First-principles data

clean m-ZrO2(-111), surface Zr atom (bonded to 5 O, and to O of the adsorbate; 1.1 Å below the adsorbate-free surface's top heavy atom) beside intact adsorbed EtCOOH, coverage 0.75 × 10¹⁴ cm⁻²; r²SCAN ΔSCF on r²SCAN+rVV10 geometries (remark: its lab check passed, but had no case like this; at best metastable, as a reacted form is lower; a bond of the surface opens; less sure for a transition metal in a compound); Zr 3d5/2 CLS relative to the substrate component -0.11 eV; Zr 3d5/2 initial-state shift vs. the substrate line -0.27 eV; final-state term of ΔEB(Zr 3d5/2) relative to the substrate peak 0.16 eV